Computed values

gas-phase dissociation ZrCpBr → ZrBr + Cp | ωB97M-V//ωB97X-D3(BJ) (remark: not checked against measurements; a ground state's spin is unsure) | bond dissociation energy at 0 K 5.01 eV